DFT results

Q: What does HSE06+D3 give for SO3I2Cl (P-1)?
A: The volume is 23.3 A^3/atom.

Task: estimate the r2SCAN+rVV10 result for Cs3Cd2F7 (I4/mmm).
Answer: volume 19.4 A^3/atom